First-principles data

Within r²SCAN, the MgBi2O4(001) surface [C2/m, #12] (remark: on (001), nearest to O) is found to have a dissociative adsorption barrier of gas-phase H2 (r2SCAN) of 1.086 eV and a DFT-r2SCAN transition-state energy for bond cleavage in H2 of 1.09 eV. Within r²SCAN, the LaGeSi(105) surface [I41md, #109] (remark: on the LaSi side of (105), next to La and Si) is found to have a dissociative adsorption barrier of gas-phase H2 (r2SCAN) of 0.446 eV, a H2 dissociation barrier relative to the adsorbed molecule at the r2SCAN level of 0.59 eV, a DFT-r2SCAN transition-state energy for bond cleavage in H2 of 0.45 eV and a r2SCAN dissociative adsorption energy of H2 (adjacent fragments) of -0.11 eV. the Zn2Mg6La(112) surface [P4/mmm, #123] was studied in r²SCAN (remark: on (112), next to La and Mg), where its dissociative adsorption barrier of gas-phase H2 (r2SCAN) equals 0.014 eV, its H2 dissociation barrier relative to the adsorbed molecule at the r2SCAN level equals 0.16 eV and its DFT-r2SCAN transition-state energy for bond cleavage in H2 equals 0.01 eV. Within r²SCAN, the rock-salt TiN(100) surface (remark: on (100), next to N and Ti) is found to have a dissociative adsorption barrier of gas-phase H2 (r2SCAN) of 0.815 eV, a H2 dissociation barrier relative to the adsorbed molecule at the r2SCAN level of 0.90 eV, a DFT-r2SCAN transition-state energy for bond cleavage in H2 of 0.81 eV and a r2SCAN dissociative adsorption energy of H2 (adjacent fragments) of 0.74 eV. Within r²SCAN, the Sn2AgAs3(010) surface [Cc, #9] (remark: on (010), next to As and Sn) is found to have a dissociative adsorption barrier of gas-phase H2 (r2SCAN) of 0.79 eV, a DFT-r2SCAN transition-state energy for bond cleavage in H2 of 0.79 eV and a r2SCAN dissociative adsorption energy of H2 (adjacent fragments) of -0.54 eV. the Ga7Sr2Li(011) surface [C222, #21] was studied in r²SCAN (remark: on (011), next to Li and Sr), where its dissociative adsorption barrier of gas-phase H2 (r2SCAN) equals 0.401 eV, its H2 dissociation barrier relative to the adsorbed molecule at the r2SCAN level equals 0.49 eV and its DFT-r2SCAN transition-state energy for bond cleavage in H2 equals 0.40 eV. the Zr3AsTe3(001) surface [P21/m, #11] was studied in r²SCAN (remark: on (001), next to Zr), where its dissociative adsorption barrier of gas-phase H2 (r2SCAN) equals 1.378 eV. Within r²SCAN, the In8Ag3Ca3(100) surface [Immm, #71] (remark: on (100), nearest to Ca) is found to have a dissociative adsorption barrier of gas-phase H2 (r2SCAN) of 0.25 eV, a H2 dissociation barrier relative to the adsorbed molecule at the r2SCAN level of 0.36 eV and a DFT-r2SCAN transition-state energy for bond cleavage in H2 of 0.25 eV. the Mg16Sr3(0001) surface [P63/mmc, #194] was studied in the study of a molecule's splitting in DFT (r2SCAN, on a path from the gas that only a learned potential relaxed) (remark: on the Sr3Mg4 side of (0001)), where its dissociative adsorption barrier of gas-phase H2 (r2SCAN) equals 0 eV. the BiIn3Se(001) surface [P21/m, #11] was studied in r²SCAN (remark: on (001), nearest to In and Se), where its dissociative adsorption barrier of gas-phase H2 (r2SCAN) equals 1.3 eV, its r2SCAN dissociative adsorption energy of H2 (adjacent fragments) equals 1.01 eV and its DFT-r2SCAN transition-state energy for bond cleavage in H2 equals 1.25 eV. Within r²SCAN, the (010) surface of CuSn2Sb3 [Cc] (remark: on (010), next to Sb and Sn) is found to have a dissociative adsorption barrier of gas-phase H2 (r2SCAN) of 0.625 eV, a DFT-r2SCAN transition-state energy for bond cleavage in H2 of 0.62 eV and a r2SCAN dissociative adsorption energy of H2 (adjacent fragments) of -0.33 eV. Within the study of a molecule's splitting in DFT (r2SCAN, on a path from the gas that only a learned potential relaxed), the ZnSc6Te2(10-10) surface [P-62m, #189] (remark: on (10−10)) is found to have a dissociative adsorption barrier of gas-phase H2 (r2SCAN) of 0 eV. Within r²SCAN, the Sc4AsS3(001) surface [I4/mmm, #139] (remark: on the ScS side of (001), next to Sc) is found to have a dissociative adsorption barrier of gas-phase H2 (r2SCAN) of 0.89 eV, a H2 dissociation barrier relative to the adsorbed molecule at the r2SCAN level of 1.01 eV, a DFT-r2SCAN transition-state energy for bond cleavage in H2 of 0.89 eV and a r2SCAN dissociative adsorption energy of H2 (adjacent fragments) of 0.48 eV. Within r²SCAN, the (0001) surface of SrCu4As2 [R-3m] (remark: on (0001), next to Cu and Sr) is found to have a dissociative adsorption barrier of gas-phase H2 (r2SCAN) of 0.412 eV, a DFT-r2SCAN transition-state energy for bond cleavage in H2 of 0.41 eV and a r2SCAN dissociative adsorption energy of H2 (adjacent fragments) of -0.44 eV. Within r²SCAN, the chalcopyrite CdSiAs2(110) surface [I-42d, #122] (remark: on (110), next to As and Cd) is found to have a dissociative adsorption barrier of gas-phase H2 (r2SCAN) of 0.853 eV, a r2SCAN dissociative adsorption energy of H2 (adjacent fragments) of 0.69 eV and a DFT-r2SCAN transition-state energy for bond cleavage in H2 of 0.85 eV. Within r²SCAN, the ZnAu11Ba(001) surface [C2/m, #12] (remark: on the Au side of (001), next to Au) is found to have a dissociative adsorption barrier of gas-phase H2 (r2SCAN) of 0.74 eV, a r2SCAN dissociative adsorption energy of H2 (adjacent fragments) of 0.19 eV and a DFT-r2SCAN transition-state energy for bond cleavage in H2 of 0.74 eV. the AgPt2H2(001) surface [I4/mmm, #139] was studied in r²SCAN (remark: on (001), nearest to Pt), where its dissociative adsorption barrier of gas-phase H2 (r2SCAN) equals 0.153 eV, its r2SCAN dissociative adsorption energy of H2 (adjacent fragments) equals -1.30 eV and its DFT-r2SCAN transition-state energy for bond cleavage in H2 equals 0.15 eV. Within the study of a molecule's splitting in DFT (r2SCAN, on a path from the gas that only a learned potential relaxed), the BiPd5Mg2(201) surface [Pbam, #55] (remark: on (201)) is found to have a dissociative adsorption barrier of gas-phase H2 (r2SCAN) of 0 eV. the PdCa3Ge3(010) surface [Cmcm, #63] was studied in r²SCAN (remark: on (010), next to Ca and Ge), where its dissociative adsorption barrier of gas-phase H2 (r2SCAN) equals 0.053 eV, its H2 dissociation barrier relative to the adsorbed molecule at the r2SCAN level equals 0.11 eV, its DFT-r2SCAN transition-state energy for bond cleavage in H2 equals 0.05 eV and its r2SCAN dissociative adsorption energy of H2 (adjacent fragments) equals -0.37 eV. Within r²SCAN, the MgLi4(0001) surface [R-3m, #166] (remark: on (0001), next to Li) is found to have a dissociative adsorption barrier of gas-phase H2 (r2SCAN) of 0.189 eV, a r2SCAN dissociative adsorption energy of H2 (adjacent fragments) of -1.13 eV and a DFT-r2SCAN transition-state energy for bond cleavage in H2 of 0.19 eV. the Cu4KAs2(0001) surface [R-3m, #166] was studied in r²SCAN (remark: on (0001), next to As and K), where its dissociative adsorption barrier of gas-phase H2 (r2SCAN) equals 1.347 eV and its DFT-r2SCAN transition-state energy for bond cleavage in H2 equals 1.35 eV. The (112) surface of Cu3SbTe4 [I-42m] was studied in r²SCAN (remark: on the Te side of (112), next to Te), where its dissociative adsorption barrier of gas-phase H2 (r2SCAN) equals 0.968 eV, its r2SCAN dissociative adsorption energy of H2 (adjacent fragments) equals 0.34 eV and its DFT-r2SCAN transition-state energy for bond cleavage in H2 equals 0.97 eV. The (130) surface of Ta3AlC [Cmcm] was studied in r²SCAN (remark: on (130), with the saddle 0.61 eV below the gas), where its dissociative adsorption barrier of gas-phase H2 (r2SCAN) equals 0 eV. The (20-1) surface of Ir2In5 [C2/c] was studied in the study of a molecule's splitting in DFT (r2SCAN, on a path from the gas that only a learned potential relaxed) (remark: on (20−1)), where its dissociative adsorption barrier of gas-phase H2 (r2SCAN) equals 0 eV.